Simulation summary

According to r²SCAN+rVV10, Cs$_2$ThAt$_6$ (Fm$\bar{3}$m) has a volume of 50.8 Å³/atom.